{"formula": "ZrIn2Ga", "sg": "I4/mmm, tetragonal", "xc": "PET-OMAD-S (machine-learned potential)", "elastic constant C44 [GPa]": 57.75, "Poisson's ratio (Hill average)": 0.233, "longitudinal speed of sound in a polycrystal [km/s]": 4.571, "transverse speed of sound in a polycrystal [km/s]": 2.698, "elastic Debye temperature [K]": 327.1}
{"formula": "V3Cr2Ru", "sg": "P4/mmm", "xc": "PET-OMat-S (machine-learned potential)", "elastic constant C44 [GPa]": 53.42, "Poisson's ratio (Hill average)": 0.338, "longitudinal speed of sound in a polycrystal [km/s]": 6.551, "transverse speed of sound in a polycrystal [km/s]": 3.242, "elastic Debye temperature [K]": 463.7}
{"formula": "MgZr2Mo", "sg": "P4/mmm, tetragonal", "xc": "PET-MAD-S 1.6 (machine-learned potential)", "elastic constant C44 [GPa]": 35.10, "Poisson's ratio (Hill average)": 0.318, "longitudinal speed of sound in a polycrystal [km/s]": 4.272, "transverse speed of sound in a polycrystal [km/s]": 2.208, "elastic Debye temperature [K]": 266.4}
{"formula": "Hf4CuZn", "sg": "P4/mcc, tetragonal", "xc": "PET-OMat-S (machine-learned potential)", "elastic constant C44 [GPa]": 36.21, "Poisson's ratio (Hill average)": 0.380, "longitudinal speed of sound in a polycrystal [km/s]": 3.414, "transverse speed of sound in a polycrystal [km/s]": 1.503, "elastic Debye temperature [K]": 189.3}
{"formula": "Ti4ZnN3", "sg": "P6_3/mmc, hexagonal", "xc": "PET-OMat-S (machine-learned potential)", "elastic constant C44 [GPa]": 87.31, "Poisson's ratio (Hill average)": 0.256}
{"formula": "2H-SiC", "sg": "P6_3mc, hexagonal", "xc": "PET-MAD-S 1.6 (machine-learned potential)", "elastic constant C44 [GPa]": 144.4, "Poisson's ratio (Hill average)": 0.174, "longitudinal speed of sound in a polycrystal [km/s]": 11.64, "transverse speed of sound in a polycrystal [km/s]": 7.311, "elastic Debye temperature [K]": 1099, "experimental value": "SiC (phase not stated): Poisson's ratio = 0.17 (dense ceramic), longitudinal speed of sound = 13.06 km/s, transverse speed of sound = 7700 m/s (ceramic, hot-pressed), Debye temperature = 1150 K (300 K)"}
{"formula": "AlSiS3", "sg": "P-31m, trigonal", "xc": "HSE06+D3", "elastic constant C44 [GPa]": 2.06, "Poisson's ratio (Hill average)": 0.263}
{"formula": "Mg2AuSn", "sg": "P4/mmm, tetragonal", "xc": "PET-OMat-S (machine-learned potential)", "elastic constant C44 [GPa]": 5.33, "Poisson's ratio (Hill average)": 0.409, "longitudinal speed of sound in a polycrystal [km/s]": 3.044, "transverse speed of sound in a polycrystal [km/s]": 1.193, "elastic Debye temperature [K]": 145.7}
{"formula": "ScIrCoIn", "sg": "F-43m, cubic", "xc": "PBEsol", "elastic constant C44 [GPa]": 98.49, "Poisson's ratio (Hill average)": 0.308, "longitudinal speed of sound in a polycrystal [km/s]": 4.962, "transverse speed of sound in a polycrystal [km/s]": 2.613, "elastic Debye temperature [K]": 349.3}
{"formula": "WPd3Cu2", "sg": "P4/mmm, tetragonal", "xc": "EAM (force field)", "remark": "doubtful: it relaxed to a cell whose proportions differ from the given one's by over 8%", "elastic constant C44 [GPa]": 68.14, "Poisson's ratio (Hill average)": 0.384, "longitudinal speed of sound in a polycrystal [km/s]": 4.173, "transverse speed of sound in a polycrystal [km/s]": 1.812, "elastic Debye temperature [K]": 249.4}
{"formula": "Y4PtZn2Al", "sg": "R-3m, rhombohedral", "xc": "PET-MAD-S 1.6 (machine-learned potential)", "elastic constant C44 [GPa]": 32.60, "Poisson's ratio (Hill average)": 0.294, "longitudinal speed of sound in a polycrystal [km/s]": 4.168, "transverse speed of sound in a polycrystal [km/s]": 2.250, "elastic Debye temperature [K]": 265.6}
{"formula": "La4Y4Sc", "sg": "I4/mmm, tetragonal", "xc": "PET-MAD-S 1.6 (machine-learned potential)", "elastic constant C44 [GPa]": 18.81, "Poisson's ratio (Hill average)": 0.354, "longitudinal speed of sound in a polycrystal [km/s]": 2.999, "transverse speed of sound in a polycrystal [km/s]": 1.425, "elastic Debye temperature [K]": 147.2}